DFT results

Q: What does r²SCAN give for monoclinic Y$_3$Tl$_3$S$_3$TeSe$_2$ [Cm, monoclinic] (remark: doubtful)?
A: The electron effective mass is 1.21 electron masses.

Q: What does r²SCAN give for tetragonal RbAg$_2$CuS$_2$ [I4/mmm, tetragonal]?
A: The electron effective mass is 0.24 electron masses.

Q: What does GGA-PBEsol give for tetragonal NaHgSbTe$_4$ [I$\bar{4}$, tetragonal]?
A: The electron effective mass is 0.19 electron masses.

Task: estimate the DFT-LDA result for trigonal MgSnF$_6$ [P312, trigonal].
Answer: electron effective mass 0.57 electron masses

Task: estimate the LMBJ result for tetragonal TiSnTe$_4$ [I$\bar{4}$, tetragonal].
Answer: electron effective mass 0.57 electron masses

Q: What does optB88-vdW give for Ra4TeSeF4 [Cmmm]?
A: The electron effective mass is 0.24 electron masses.

Task: estimate the OFR2 result for monoclinic Ca$_2$PbWO$_6$ [C2/m, monoclinic].
Answer: electron effective mass 0.47 electron masses

Task: estimate the r²SCAN result for NaInF2Cl2 [P4/mmm].
Answer: electron effective mass 0.39 electron masses

Task: estimate the r²SCAN result for rhombohedral AlIn$_3$O$_6$ [R3, rhombohedral].
Answer: electron effective mass 0.24 electron masses

Q: What does EV93 give for monoclinic CsHSe [P2$_1$/m, monoclinic]?
A: The electron effective mass is 0.44 electron masses.

Q: What does MS-PBEl give for rhombohedral Sr$_2$TlIO$_6$ [R3, rhombohedral]?
A: The electron effective mass is 1.06 electron masses.

Q: What does r²SCAN give for trigonal Cd$_3$HgSTe$_3$ [P3m1, trigonal] (remark: doubtful: the gap is so narrow that the bands may be inverted)?
A: The electron effective mass is 0.05 electron masses.

Task: estimate the r²SCAN result for monoclinic Sr$_2$CaSnSe$_4$ [P2/m, monoclinic] (remark: doubtful).
Answer: electron effective mass 0.32 electron masses

Task: estimate the r²SCAN result for monoclinic Na$_2$LaInTe$_4$ [P2/m, monoclinic].
Answer: electron effective mass 0.44 electron masses

Q: What does TASK give for tetragonal Sc$_2$InAlN$_4$ [P4mm, tetragonal]?
A: The electron effective mass is 0.34 electron masses.

Q: What does r²SCAN give for Ag2PbI4 [C2/m]?
A: The electron effective mass is 0.38 electron masses.

Task: estimate the DFT-LDA result for SrH4O2BrCl [Cm].
Answer: electron effective mass 0.40 electron masses

Task: estimate the rMGGAC result for trigonal Ga$_2$B$_4$As$_3$Sb$_3$ [P3m1, trigonal].
Answer: electron effective mass 0.20 electron masses

Q: What does r²SCAN+D3(BJ) give for triclinic TlInCl$_4$Br$_2$ [P1, triclinic]?
A: The electron effective mass is 0.76 electron masses.

Task: estimate the optB88-vdW result for FrPtH [Cmcm].
Answer: electron effective mass 0.38 electron masses

Task: estimate the GGA-PBEsol result for cubic K$_4$Ba$_4$As$_3$P [P$\bar{4}$3m, cubic].
Answer: electron effective mass 0.24 electron masses

Task: estimate the GGA-PBEsol result for trigonal SrPtWO$_6$ [P312, trigonal] (remark: doubtful).
Answer: electron effective mass 2.49 electron masses

Task: estimate the rSCAN result for half-Heusler TaIrGe.
Answer: electron effective mass 0.28 electron masses

Q: What does DFT-LDA give for monoclinic KLiSnS$_2$ [C2/m, monoclinic]?
A: The electron effective mass is 0.32 electron masses.